Computed values

CH2CHCH adsorbed on Co/Si-terminated CoSi2(110) was studied in rev-vdW-DF2, where its shortest bond from adsorbate C to surface Si equals 1.87 Å, its shortest bond from adsorbate C to surface Co equals 2.08 Å, its longest C-H bond length within the adsorbate equals 1.11 Å and its longest C-C bond length within the adsorbate equals 1.51 Å.
CH₃CH₂CHC adsorbed on the Si-terminated C54 TiSi₂(111) surface was studied in rev-vdW-DF2, where its shortest bond from adsorbate C to surface Si equals 1.85 Å, its shortest bond from adsorbate C to surface Ti equals 2.26 Å and its longest C-C bond length within the adsorbate equals 1.53 Å.
Within rev-vdW-DF2, the cyclic fragment cyclo[CCCHCHCHCH] on Ru/Si-terminated RuSi(110) with CsCl-type structure is found to have a shortest bond from adsorbate C to surface Si of 1.93 Å, a shortest bond from adsorbate C to surface Ru of 2.06 Å and a longest C-C bond length within the adsorbate of 1.42 Å.
Within rev-vdW-DF2, the Si-terminated MoSi₂(101̄1) slab (hexagonal bulk structure) with CH₃C(CH₂)(CH₃)N adsorbed is found to have a shortest bond from adsorbate C to surface Si of 1.95 Å, a shortest bond from adsorbate N to surface Si of 1.75 Å, a shortest bond from adsorbate N to surface Mo of 2.07 Å, a longest C-C bond length within the adsorbate of 1.58 Å and a C-N bond length within the adsorbate of 1.50 Å.
Within rev-vdW-DF2, NiCp2 adsorbed on Ni/Si-terminated NiSi(111) is found to have a shortest bond from adsorbate C to surface Si of 1.95 Å, a longest Ni-C bond length within the adsorbate of 2.15 Å and a longest C-C bond length within the adsorbate of 1.56 Å.
the CH/CoSi(100) adsorption system (Co/Si-terminated, precovered with 16.2 Si atoms nm⁻²) (simulation cell of 1.17 nm² in the surface plane) was studied in rev-vdW-DF2 (remark: the surface itself rearranges; the layer rearranges into a lower form than its reference; the layer is metastable), where its shortest bond from adsorbate C to surface Si equals 1.89 Å and its C-H bond length within the adsorbate equals 1.10 Å.
Within rev-vdW-DF2, CH3CH2CH2C adsorbed on Si-terminated HfSi(210) (axes b < c < a) is found to have a shortest bond from adsorbate C to surface Si of 1.88 Å, a shortest bond from adsorbate C to surface Hf of 2.14 Å, a shortest bond from adsorbate H to surface Hf of 2.31 Å, a longest C-C bond length within the adsorbate of 1.53 Å and a C-H bond length within the adsorbate of 1.15 Å.
the cyclic fragment cyclo[CCH₂CHCHCHCHCHCH] on the Si-terminated PtSi(011) slab (cell axes b < a < c) was studied in rev-vdW-DF2, where its shortest bond from adsorbate C to surface Si equals 1.87 Å and its longest C-C bond length within the adsorbate equals 1.55 Å.
CH2OH adsorbed on Si-terminated MnP-type RhSi(011) (axes b < a < c) was studied in rev-vdW-DF2, where its shortest bond from adsorbate C to surface Si equals 1.93 Å, its longest C-H bond length within the adsorbate equals 1.11 Å, its C-O bond length within the adsorbate equals 1.43 Å and its O-H bond length within the adsorbate equals 0.98 Å.
CH₂C surface species on a NbSi₂(101̄2) slab with silicon termination was studied in rev-vdW-DF2, where its shortest bond from adsorbate C to surface Si equals 1.81 Å, its shortest bond from adsorbate C to surface Nb equals 2.23 Å, its C-C bond length within the adsorbate equals 1.41 Å and its C-H bond length within the adsorbate equals 1.10 Å.
tmm adsorbed on Si-terminated tetragonal WSi2(112) (tmm: trimethylenemethane) was studied in rev-vdW-DF2, where its shortest bond from adsorbate C to surface Si equals 1.96 Å and its longest C-C bond length within the adsorbate equals 1.50 Å.
CH on the silicon-terminated IrSi(011) surface, Miller index referred to axes b < a < c was studied in rev-vdW-DF2, where its shortest bond from adsorbate C to surface Si equals 1.82 Å, its shortest bond from adsorbate C to surface Ir equals 2.07 Å and its C-H bond length within the adsorbate equals 1.09 Å.